TaWSSe<sub>3</sub> [P-3m1], I<sub>Se</sub> (site 2 of 3), sublattice concentration 1/18
functional: optB86b-vdW
average DOS within approximately ±0.4 eV of the Fermi level: 0.332 states/eV per atom

Zr3ZnN [Cmcm], (110) surface, 12.7 Å film
functional: PBEsol
theoretical bandgap: 0.00 eV

TiV<sub>5</sub> (1 0 0) surface [Cmmm], t<sub>film</sub> = 4.3 Å
functional: r2SCAN+D3(BJ)
surface energy per unit area: 2.89 J m⁻²

CaLa<sub>2</sub>In<sub>9</sub> [P4/mmm], neutral V<sub>In</sub> (site 4 of 4), 24-site supercell
functional: LDA
average DOS within approximately ±0.4 eV of the Fermi level: 0.531 states/eV per atom

Cs<sub>2</sub>LiMnH<sub>6</sub> [P-3m1], O<sub>H</sub>, dopant: O, 16.7%
functional: PBEsol+U
M<sub>tot</sub> per cell: 3 Bohr magnetons
maximum site-projected spin moment: 2.287 Bohr magnetons

LaRuNiAs2 [P4/nmm], (100) surface, 4.2 Å film
functional: PBEsol
surface energy per unit area: 1.33 J m⁻²

HfTi<sub>2</sub>C<sub>2</sub> (11-20) surface [R-3m], t<sub>film</sub> = 9.4 Å
functional: PBEsol
surface energy per unit area: 3.04 J m⁻²

Cu3N [Pm-3m], Rh substituting for Cu, 1 in 24
functional: r2SCAN
a-axis lattice constant: 3.795 Å
average distance from the impurity site to the 2 nearest atoms: 1.987 Å
relative change in volume per atom: 0.455 %

Ba5Ag2Sn [Fmmm], neutral Ba vacancy (site 1 of 3), 32-atom cell
functional: r2SCAN
average DOS within approximately ±0.4 eV of the Fermi level: 0.865 states/eV per atom

WMoSSe<sub>3</sub> [Pmc2<sub>1</sub>]
functional: r2SCAN
electron effective mass m*: 0.74 m_0

C15 ErPt<sub>2</sub>, Zr<sub>Er</sub>, sublattice concentration 1/8
functional: PBEsol
remark: not the ground state
a-axis lattice constant: 7.561 Å
average distance from the impurity site to the 16 nearest atoms: 3.147 Å
relative change in volume per atom: -0.781 %

γ-iron, Pt<sub>Fe</sub>, sublattice concentration 1/27
functional: LDA
average DOS within approximately ±0.4 eV of the Fermi level: 1.728 states/eV per atom
spin polarization near the Fermi level: -17.72 %
M<sub>tot</sub> per cell: 63.97 Bohr magnetons
maximum site-projected spin moment: 2.492 Bohr magnetons

MgZn3SSe3 [Cm], (010) surface, 10.0 Å film
functional: LDA
remark: doubtful: it includes the strain energy of another functional's geometry
surface energy per unit area: 0.57 J m⁻²

RuPt5 [P4/mmm]
functional: HSE12
theoretical bandgap: 0.00 eV

TiNb11 [P2/m]
functional: HSE06
theoretical bandgap: 0.00 eV

FrLuSe<sub>2</sub> [R-3m]
functional: mBEEF
electron effective mass m*: 0.46 m_0

Cu<sub>6</sub>Zn [R-3]
functional: SevenNet-0 (machine-learned potential)
arithmetic mean of the Voigt and Reuss shear moduli: 32.19 GPa
VRH-averaged elastic modulus E: 89.39 GPa
second-order elastic constant C<sub>11</sub>: 186.0 GPa
second-order elastic constant C<sub>12</sub>: 112.8 GPa
second-order elastic constant C<sub>13</sub>: 103.8 GPa
second-order elastic constant C<sub>33</sub>: 191.5 GPa

NbVSi (0 0 1) surface [Pnma], t<sub>film</sub> = 15.7 Å
functional: PBEsol
surface energy per unit area: 3.02 J m⁻²

YNi<sub>4</sub>Zn<sub>8</sub> [C2/m], neutral N<sub>i</sub>, 26-atom cell, μ<sub>i</sub> = μ<sub>i</sub>(pure element)
functional: PBEsol
E<sub>form</sub>: 0.21 eV

TaNb3Sn8 [P422]
functional: PBEsol
v<sub>L</sub> (polycrystal): 4.546 km/s
transverse acoustic velocity v<sub>T</sub> in polycrystalline form: 2.523 km/s
elastic-constant Debye temperature T<sub>D</sub>: 299.2 K

ZrMoSi [Pnma], Au<sub>Mo</sub>, dopant: Au, 25%
functional: PBEsol
average DOS within approximately ±0.4 eV of the Fermi level: 0.546 states/eV per atom

Ag3InAl2Se6 [I-4], Cd substituting for Al (site 3 of 3), 1 in 4
functional: PET-MAD-S 1.6+D3(BJ) (machine-learned potential)
energy of substitution: 1.55 eV

Ta2Mo2C3 [C2/m], (010) surface, 7.7 Å film
functional: PET-OMat-S (machine-learned potential)
surface energy per unit area: 2.83 J m⁻²

Ta<sub>2</sub>Nb<sub>2</sub>TiC<sub>5</sub> [R3m], Hf<sub>Nb</sub> (site 2 of 2), sublattice concentration 1/8
functional: PBEsol
energy of substitution: -0.68 eV

TaNb<sub>2</sub>Al<sub>9</sub> (1 0 0) surface [C2/m], t<sub>film</sub> = 8.5 Å
functional: optB88-vdW
vacuum work function: 4.00 eV

InAl5As6 [P-4m2]
functional: BLYP
theoretical max. energy gap near E<sub>F</sub>: 1.393 eV
theoretical energy separation between the highest filled and lowest empty states: 1.393 eV

BaCaFe<sub>2</sub>O<sub>6</sub> [P4/mmm], Sr<sub>Ca</sub>, sublattice concentration 1/4
functional: HSE06
remark: doubtful: it includes the strain energy of another functional's geometry
energy of substitution: -0.17 eV

Ni<sub>2</sub>AuCuSn<sub>4</sub> [P-3m1]
functional: PBEsol
bulk elastic modulus: 112 GPa

Mg3RuRh2Sn3 [P-62m], (10-10) surface, 19.5 Å film
functional: PBEsol
vacuum work function: 4.25 eV

Nb<sub>4</sub>SiC<sub>2</sub> [Cmcm]
functional: r2SCAN+SOC
average DOS within approximately ±0.4 eV of the Fermi level: 0.388 states/eV per atom

ordered Ga<sub>0.2</sub>Al<sub>0.8</sub>N [Cm], neutral V<sub>N</sub> (site 5 of 5), 50-site supercell
functional: MS0
M<sub>tot</sub> per cell: 1 Bohr magnetons
maximum site-projected spin moment: 0.074 Bohr magnetons

CaMo6Se8 [R-3], P substituting for Se (next to 1 Ca and 3 Mo), 1 in 16
functional: N12
average DOS within approximately ±0.4 eV of the Fermi level: 0.474 states/eV per atom